| Compound | Space group | Theory | Result |
|---|---|---|---|
| monoclinic calcium gallogermanate (Ca3Ga2Ge4O14) | C2, No. 5 | HSE06 | calculated least direct gap 5.08 eV; calculated band gap with spin-orbit coupling 5.08 eV |
| monoclinic Na2H2Te | C2/c, No. 15 | HSE06 | calculated least direct gap 3.75 eV; calculated band gap with spin-orbit coupling 3.46 eV; calculated least direct gap with spin-orbit coupling 3.52 eV |